Simulation summary

rhombohedral LaPt2In (space group R-3m) was studied in DFT-r2SCAN, where its formation energy equals -1.00 eV per atom.

Within r²SCAN+rVV10, GaHSe (space group Cm) is found to have a formation energy of -0.44 eV per atom.

monoclinic ScHfZr2N4 (space group P2/m) was studied in DFT-r2SCAN, where its formation energy equals -2.02 eV per atom.

Within r²SCAN+rVV10, CsRbGa2I8 (space group R-3) is found to have a formation energy of -1.00 eV per atom.

Within DFT-r2SCAN, orthorhombic ZrWMo (space group Imma) is found to have a formation energy of -0.13 eV per atom.

orthorhombic AgZn2F5 (space group Cmcm) was studied in DFT-r2SCAN, where its formation energy equals -2.21 eV per atom.

monoclinic Ni7Pt3 (space group C2/m) was studied in DFT-r2SCAN, where its formation energy equals -0.09 eV per atom. As measured, Pt0.3Ni0.7 (alloy, Fm-3m) has a formation enthalpy of -7.811 kJ/mol, or -0.08096 eV/atom (298 K, solid solution, from solid Pt and Ni).

triclinic KCO2N6 (space group P-1) was studied in DFT-r2SCAN, where its formation energy equals 0.00 eV per atom.

rhombohedral Ba6RhPt2Ag (space group R3) was studied in DFT-r2SCAN, where its formation energy equals -0.47 eV per atom.

tetragonal MoPt12Zn3 (space group P4/mmm) was studied in DFT-r2SCAN, where its formation energy equals -0.37 eV per atom.

Within DFT-r2SCAN, tetragonal Ti3Al5 (space group P4/mmm) is found to have a formation energy of -0.43 eV per atom.

Within DFT-r2SCAN, orthorhombic V6FeAl (space group Amm2) is found to have a formation energy of -0.10 eV per atom.